According to r2SCAN on r2SCAN+rVV10 geometries, a Sn atom (in C6H18N3Sn; bonded to 3 N, and to Si of the surface) of reacted Sn(NMe2)4 (split into C6H18N3Sn (on Si) and C2H6N (on Si)) on H–Si(100)(2×1) with one Si–H bond per dimer atom (coverage 0.85 per nm²) (remark: other products may be lower) has a ground-state Bader charge of Sn of 1.61 e, a Bader charge of Sn with the core hole (hole charge included) of 1.63 e and an adsorbate's uptake of Bader electrons in response to core ionisation (overstates the charge transfer) of 0.53. At the r2SCAN+rVV10 level, one Sn atom on free-standing graphene with a four-atom vacancy (one C plus its three nearest neighbours removed) whose 6 rim atoms each carry one H (where it lands) shows a q_Bader(Sn) of 0.95 e, a Hirshfeld spin moment of Sn of 0.00 Bohr magnetons, a net spin magnetization of 0 Bohr magnetons and a shortest Sn-C distance of 2.30 Å. According to r²SCAN, Sn_i in amorphous Si3N4 (charge 0, mean over cells' lowest sites) (remark: a learned potential made the glass; the guest binds to a flaw of the glass in some cells) has a q_Bader(Sn) of 1.19 e and a net spin magnetization of 0 Bohr magnetons. At the r2SCAN on r2SCAN+rVV10 geometries level, a Sn atom (in C6H18N3Sn; bonded to 3 N, and to Ti of the surface) of reacted Sn(NMe2)4 (split into C6H18N3Sn (on Ti) and C2H6N (on Ti)) on clean (100) surface of TiN (coverage 0.86 per nm²) (remark: other products may be lower) shows a ground-state Bader charge of Sn of 1.18 e, a Bader charge of Sn with the core hole (hole charge included) of 1.36 e and an adsorbate's uptake of Bader electrons in response to core ionisation (overstates the charge transfer) of 0.67. At the r2SCAN (VASP) level, Sn substituting for Al at an intrinsic stacking fault (ISF) on (111) in AlSb (F-43m) (charge +1) shows a tin Bader net charge at the nearest site to the fault plane of 0.4 e, a d_min(Sn–Sb) at the site closest to the fault plane of 2.823 Å, a distance of the Sn atom from its nominal position when occupying the site nearest the fault plane of 0.01 Å, a net atomic charge of Sn from Bader analysis, far from the fault of 0.4 e, a distance from Sn to its nearest Sb neighbor in the bulk-like region far from the fault of 2.821 Å and an off-center displacement of Sn far from the fault of 0.00 Å. According to r²SCAN, Nb(Sn)–Va(Sn) in rutile SnO2 (charge -3) has a mean QTAIM charge q(Sn) of 2 atoms 4.6 Å from the centre of the defect of 2.56 e and an atoms-in-molecules (AIM) charge of one tin atom 4.9 Å from the defect's center of 2.56 e. According to r2SCAN+rVV10, Sn/1T-ZrS2 monolayer with one upper-face S monovacancy (one Sn atom, no substrate) (where it lands from above) has a q_Bader(Sn) of 0.44 e, a shortest Sn-S distance of 2.65 Å and a shortest Sn-Zr distance of 3.35 Å. According to r2SCAN+rVV10, one Sn atom on free-standing monolayer 1H-MoSe2 with two Se vacancies, one in each face and as close as they can be (where it lands) has a q_Bader(Sn) of 0.44 e, a Hirshfeld spin moment of Sn of 0.00 Bohr magnetons, a net spin magnetization of 0 Bohr magnetons and a shortest Sn-Mo distance of 2.93 Å.